Task: estimate the DFT-PBEsol result for NaInTe (Cmcm).
Answer: E_form -0.5 eV/atom

Q: What does DSH give for NaBaAgHfS4 (P-42c)?
A: The calculated band gap is 3.3 eV.

Task: estimate the DFT (r2SCAN) result for Rh5Mn (P-3m1) (remark: doubtful: it includes the strain energy of another functional's geometry).
Answer: E_form 0.0 eV/atom

Q: What does vdW-DF2 give for PdRu6Sn4 (P3m1)?
A: The density of electronic states g(E) within roughly 0.4 eV on either side of the Fermi level is 1.084 states/eV per atom, the spin polarisation in the vicinity of the Fermi level is -13.04 % and the largest local magnetic moment (spin contribution) is 1.102 μB.

Task: estimate the WC result for MnCo (Pm-3m) (uniaxially strained by +1.5% along [001]).
Answer: net magnetic moment μ 2.0 μB per atom

Q: What does DFT (r2SCAN) give for Ca2MnS3 (P-3m1) (lattice parameters set to Ca2MgS3 values)?
A: The K0 is 68 GPa.

Q: What does DFT-PBEsol give for HfFe4Zn2Ge (P4/mmm) (remark: doubtful: it relaxed to a cell whose proportions differ from the given one's by over 8%)?
A: The K0 is 183 GPa.

Q: What does hybrid DFT (HSE06) give for AuAlS2 (R3m)?
A: The calculated smallest valence-to-conduction band gap at the same k-point is 2.291 eV and the median energy of optical excitations is 6.407 eV.

Task: estimate the PET-MAD-S 1.6 (machine-learned potential) result for Ti3V2N4 (C2/m).
Answer: arithmetic mean of the Voigt and Reuss shear moduli 143.8 GPa, Hill Young's modulus EH 362.0 GPa, polycrystalline Poisson's ratio ν (Hill average) 0.259, polycrystalline longitudinal elastic wave velocity vl 8.851 km/s, transverse acoustic velocity vT in polycrystalline form 5.051 km/s and Debye temperature ΘD from the average sound velocity 779.1 K

Task: estimate the PET-OMat-S+D3(BJ) (machine-learned potential) result for C10H24Cu2N4O8 (P-1) (remark: not the ground state).
Answer: lowest optical phonon frequency at Γ (imaginary shown as negative) 34.16 cm^-1

Q: What does DFT-PBEsol give for MnCo7 (P-6m2) (remark: doubtful; without LO-TO splitting)?
A: The highest Γ-point phonon frequency is 315 cm^-1.

Task: estimate the DFT-PBEsol result for Pb4GeSe4Te (R3m).
Answer: volume per atom 28 Å³ per atom

Task: estimate the DFT (r2SCAN) result for ZrNbTa2Ge2 (P4mm).
Answer: calculated band gap 0.0 eV

Task: estimate the DFT (r2SCAN) result for BaNiCu2 (R3m) (+2% biaxial strain in (0001), no Poisson relaxation).
Answer: calculated band gap 0.0 eV

Q: What does SOGGA give for Pb2Lu2O5 (P4/mmm)?
A: The CBM effective mass is 0.22 m0.

Task: estimate the DFT (r2SCAN) result for Au7Al (I4/mmm).
Answer: mass per unit volume 17.01 g cm⁻³, average nearest-neighbor distance ⟨dNN⟩ 2.849 Å, lattice constant a 4.108 Å, unit-cell parameter c 16.26 Å and mean Au-site bond distance (CN = 12) 2.901 Å